Compound; Symmetry; System; Theory; V/N [Å³/atom]
La3Ga2; I4/mmm; +3% biaxial strain in the (001) plane; AM05; 27.3
rhombohedral Cd4SSeTe2; #160; -1% (0001) biaxial strain; Stillinger-Weber (force field); 29.5